Simulation summary

Q: What does HSE03+SOC give for La3Pt2Ge2 (space group Immm)?
A: The DOS near EF (about ±0.2 eV) is 0.551 states/eV per atom.